Compound	Symmetry	Case	Functional	Remark	G0W0-corrected r2SCAN minimum direct band gap [eV]	Smallest vertical gap minus band gap by single-shot GW on r2SCAN orbitals [eV]
BaPb2Hf2S7	Cmc21, #36	start: r²SCAN	G0W0@r²SCAN	-	2.21	0.00
MgHfN2	I41/amd, #141	start: r²SCAN	G0W0@r²SCAN	-	1.94	0.00
La3SbS6	P63, #173	start: r²SCAN	G0W0@r²SCAN	-	3.04	0.13
Al4Ge3O12	P21212, #18	start: r²SCAN	G0W0@r²SCAN	-	6.51	0.00
BaEr2Se4	Pnma	start: r²SCAN	G0W0@r²SCAN	4f levels left out	2.75	0.00
MgAl4GeN6	P21, #4	start: r²SCAN	G0W0@r²SCAN	-	5.39	0.00
BaGa4O7	P63/m, #176	start: r²SCAN	G0W0@r²SCAN	-	5.68	0.06
LiP3H2	Cc, #9	start: r²SCAN	G0W0@r²SCAN	-	3.62	0.20
Y3NbO7	C2221, #20	start: r²SCAN	G0W0@r²SCAN	-	5.24	0.24
NaLiMgSiTe4	Pc, #7	start: r²SCAN	G0W0@r²SCAN	-	3.48	0.09
KVO3·H2O	Pna21	-	G0W0@r²SCAN	-	5.70	0.08
NaBiTeS	F-43m	start: r²SCAN	G0W0@r²SCAN	-	2.29	0.17